Computed values

CaNiGe (space group #129), cell and coordinates from the r²SCAN meta-GGA; LAK + Boltzmann transport with a constant mean free path (remark: the same calculation in r2SCAN missed its lab check; so anisotropic that a polycrystal's value can lie far from the mean); weak-field ordinary Hall coefficient at 295 K with the magnetic field along the a axis: 1.58 ×10⁻¹⁰ m³/C; R_H (ordinary, B → 0, B ∥ c, T = 295 K, negative if electron-like): 1.50 ×10⁻¹⁰ m³/C; direction-averaged ordinary low-field Hall coefficient R_H at 295 K (negative for electrons): 1.55 ×10⁻¹⁰ m³/C
amorphous In-Ga-Zn oxide (In:Ga:Zn = 3:1:2), O atom (bonded to 1 In, 1 Ga and 2 Zn; 2.62 Å from the defect) at interstitial H (charge -1; as H on metal; nearest metals Zn at 1.7 Å, Ga at 1.8 Å, In at 2.6 Å, Ga at 3.2 Å and Zn at 3.2 Å); DFT (r2SCAN) (remark: such values missed their lab check; a learned potential made the glass; usually not the lowest form at this charge); ¹⁷O C_Q: 2.74 MHz; electric-field-gradient (EFG) asymmetry η: 0.36
NH adsorbed on Ru(0001) precovered with 9.8 NH per nm², 1.02 nm² cell; rev-vdW-DF2; Bader charge on the adsorbate (net): -0.62 e; change in surface work function after adsorption: -0.23 eV; highest harmonic wavenumber of the adsorbate: 3303 cm⁻¹
Σ = 51 (117) STGB (tilt axis [1-10]) in fcc-Ir; DFT (PBEsol) (remark: not checked against measurements); work of separation: 5.06 J/m²
amorphous phase of In-Ga-Zn-O with 4:1:1 cation stoichiometry, O atom (bonded to 2 In and 2 Ga; to 1 In, 2 Ga and 1 Zn without the defect; 2.62 Å from the defect) at interstitial H (charge -1; as H on metal; nearest metals Zn at 1.7 Å, Ga at 1.7 Å, Zn at 2.3 Å, Zn at 2.7 Å and Ga at 3.1 Å); DFT (r2SCAN) (remark: not checked against measurements; a learned potential made the glass; usually not the lowest form at this charge; without the cell's charged background, about 0.2 eV higher per unit of positive charge; with the core hole its sign may differ); initial-state oxygen 1s core-electron binding energy minus its mean value in the film without defects: 0.04 eV; initial-state oxygen 1s core-electron binding energy minus that of the same atom without the defect: -0.17 eV
H at an interstitial site in amorphous In-Ga oxide (In:Ga = 1:1 at. ratio), charge state -1, H bonded to In (1.74 Å), closest O 2.63 Å away from H; DFT (r2SCAN) (remark: a learned potential made the glass; this method's wavenumbers just missed their lab check); largest harmonic wavenumber of the hydrogen vibrations: 1693 cm⁻¹; Bader charge of H: -0.36 e
clean surface of InGaZnO4 in the amorphous phase, O atom (bonded to C, and to Zn of the surface; accepting an H bond from O) of intact adsorbed hexafluoroacetylacetone (enol), 0.86 nm⁻² coverage; r²SCAN+rVV10 (remark: one small patch, and a learned potential made the glass; at best metastable, as a reacted form is lower; a bond of the surface opens); length of the O–C bond: 1.33 angstrom; d(O–Zn_surf): 1.99 angstrom; acceptor···H separation in the H bond accepted from O–H: 1.39 angstrom; height above the topmost non-hydrogen atom of the adsorbate-free surface: 0.2 angstrom
pristine RuAl(110), surface Al atom (bonded to 6 Ru and 2 Al, and to F of the adsorbate; 0.2 Å above the adsorbate-free surface's top heavy atom; one of 2 alike) beside intact adsorbed SiF4, 1.00 nm⁻² coverage; PBEsol ΔSCF on r²SCAN+rVV10 geometries (remark: its lab check passed, but had no case like this; partly dissociated, with a bond stretched by over 18%; its calibration, in a metal, may not carry over; at best metastable, as a reacted form is lower); aluminum 2p3/2 electron binding energy below the Fermi level after calibration against a single experimental peak: 72.40 eV
Mo3Al (space group Pm-3n), jump of one host Mo atom into a neighboring Mo vacancy, 2.47 Å jump with fractional vector 0.5, 0, 0; RPBE (remark: not checked against measurements); energy barrier E_b: 1.42 eV
silicon (space group #227), [100] tensile test at a constant confining pressure of 4 GPa, other stresses relaxed, stress and strain measured from the hydrostatically compressed state; RPBE; true tensile stress σ at ε = 15%: 20.5 GPa; true tensile stress σ at ε = 17.5%: 23.5 GPa; true tensile stress σ at ε = 20%: 26.0 GPa; true tensile stress σ at ε = 22.5%: 27.5 GPa; true tensile stress σ at ε = 25%: 28.0 GPa; true tensile stress σ at ε = 26.2%: 27.5 GPa
perovskite BaZrO3, stress-free, space group I4/mcm; r²SCAN+rVV10 (remark: not checked against measurements); shortest pseudocubic lattice constant: 4.192 Å; middle pseudocubic lattice constant: 4.192 Å; longest pseudocubic lattice constant: 4.197 Å; V/f.u.: 73.77 Å^3; maximum atomic offset with respect to the ideal structure: 0.10 angstrom
Mg-Zr co-doped wurtzite AlN with 12.5% Mg and 12.5% Zr on the cation sites, fully relaxed, single Al36Mg6Zr6N48 SQS; DFT-LDA (remark: the same calculation in r2SCAN+rVV10 missed its lab check); high-frequency dielectric constant perpendicular to the c axis: 5.11; extraordinary component of the high-frequency dielectric tensor, E ∥ c: 5.41
a 4-atom Ag cluster on Ta(110), lowest flat-lying form; r²SCAN+rVV10; minimum Ag-Ag interatomic distance in the cluster: 2.88 angstrom; distance to the nearest surface Ta atom: 2.76 angstrom; net Bader charge of the cluster: -1.61 e; Hirshfeld net spin population N↑ − N↓ of the cluster: 0.0 μ_B; adhesion energy relative to the free cluster frozen in its supported geometry (positive = bound): 10.34 eV
the aqueous cleavage of the Si-O bond of Si(OH)3-OSiH3 (a cluster model of SiO2) by OH⁻, 4 further explicit waters, etchant at 1 mol/L, associative path; ωB97M-V/SMD//B3LYP-D4 (remark: this method missed its lab check); reactant complex (RC) electronic energy relative to infinitely separated reactants: -91.4 kJ mol⁻¹; electronic energy of TS1 (Si–O bond formation and H transfer) relative to the separated reactants: -39.4 kJ mol⁻¹; ΔE_elec of the intermediate (adduct) vs. separated reactants: -81.1 kJ mol⁻¹; TS2 electronic energy (Si-O bond breaks, vs. free reactants): -55.6 kJ mol⁻¹; electronic energy of the post-reaction complex with respect to the separated reactants: -88.6 kJ mol⁻¹
amorphous phase of In-Ga-Zn-O with 1:1:2 cation stoichiometry, Zn atom (bonded to 4 O; to 5 O without the defect; 3.49 Å from the defect) at interstitial H (charge +1; as a hydroxyl; nearest metals Zn at 2.2 Å, Zn at 2.5 Å, Zn at 2.5 Å, In at 2.7 Å and Zn at 3.1 Å); DFT (r2SCAN) (remark: such values missed their lab check; a learned potential made the glass); nuclear quadrupole coupling constant C_Q of ⁶⁷Zn: -24.1 MHz; electric-field-gradient (EFG) asymmetry η: 0.79
β-Si3N4 (space group P63/m), Au on Si's site, net spin 1 μB at charge 0 and 0 μB at charge -1; HISS (remark: the spin is unsure; such values missed their lab check); vertical emission energy for radiative capture of an electron by the defect in charge state 0: 4.34 eV; vertical absorption energy for exciting an electron from the defect at charge -1 to the conduction band: 5.66 eV; photon energy of vertical emission on hole capture at charge -1, if radiative: 0.97 eV; E_abs for hole photoemission to the valence band from q = 0 (vertical): 2.28 eV
(Al,Y):ZrO2, tetragonal P42/nmc, 3.12% Al plus 3.12% Y cation-site substitution with compensating vacancies on 1.56% of O sites, fully relaxed, single Zr30AlYO63 SQS; r²SCAN+rVV10 (remark: not checked against measurements); pseudocubic short-axis length: 5.083 angstrom; intermediate pseudo-cubic cell parameter: 5.084 angstrom; max(a_pc, b_pc, c_pc): 5.190 angstrom
Si4O5N2 with an amorphous structure, one CO molecule, site of lowest insertion energy in one supercell, nearest atom of the unperturbed glass 3.12 Å from its center, tightest contact O–O 2.99 Å, thermal motion neglected; r²SCAN+rVV10 (remark: a learned potential made the glass; for the intact gas, which may also react with the glass); highest harmonic normal-mode frequency of the gas species with the glass network fixed: 2180 cm⁻¹; 2nd highest harmonic frequency of the guest (host atoms fixed): 150 cm⁻¹; 3rd highest harmonic vibrational wavenumber of the guest in the rigid glass: 100 cm⁻¹; harmonic vibrational frequency of the guest's 4th highest mode with the glass atoms frozen: 100 cm⁻¹; harmonic vibrational frequency of the guest's 5th highest mode with the glass atoms frozen: 70 cm⁻¹; harmonic vibrational frequency of the guest's 6th highest mode with the glass atoms frozen: 50 cm⁻¹
polar orthorhombic Hf0.5Zr0.5O2 with Si substituting for 6.25% of the cations, (111) film, equibiaxial strain -1%, one SQS realization (Hf15Zr15Si2O64), lowest unconstrained path found for polarization switching in 32 f.u.; r²SCAN+rVV10 (remark: not checked against measurements; the path passes a structure below both polar states); ferroelectric switching barrier: 5.6 meV per formula unit
N segregated to the Rh(111)/Ru(0001) coherent interface, 1 solute per 0.75 nm², 1:1 surface unit cell match, twist angle 0°, Ru strain -0.6% and -0.6%; DFT (r2SCAN) (remark: not checked against measurements; an idealized interface, with no sites tried inside the Ru; the host has moments that may be an artifact; the conductor would break within itself first); surface segregation energy of an interstitial solute from bulk Rh onto the Rh fracture surface (< 0 when bound): -2.22 eV
gallium(III) phosphide, H interstitial (H_i), charge -1, C3v symmetry, local vibrational mode: the highest of 2, mainly a stretch of Ga-H; RPBE at r²SCAN's lattice (remark: rough, as the stretch pulls hard on its neighbours); harmonic frequency calculated in the 64-atom host supercell with one k-point: 1224 cm⁻¹
aqueous cleavage of the Si-Si bond of SiH3-SiH3 (a cluster model of silicon) by OH⁻ with N(CH3)4⁺, microsolvated by 3 additional H2O, c(preassociated etchant) = 1 mol/L, associative path; r²SCAN-D4/SMD//B3LYP-D4 (remark: this method missed its lab check; the change with temperature is unreliable); log10 of the reaction rate per bond in 1/s from the Eyring equation at 80 °C with the preassociated etchant complex at 1 M: 4.9
isolated neutral Y–Cs diatomic system, energy: CM frame, scattering: classical, potential: repulsive part, state: lowest found; scalar-relativistic Hartree-Fock (remark: not checked against measurements); transport cross section at 100 eV: 6.27 Å²; transport cross section at 300 eV: 3.73 Å²; transport cross section at 1000 eV: 1.94 Å²; transport cross section at 3000 eV: 1.03 Å²
CH2NH2* dissociation to CH2* + NH2* on CoSi2(111)-Si; optB88-vdW//rev-vdW-DF2 (remark: not checked against measurements); energy of reaction with all species adsorbed separately: -0.86 eV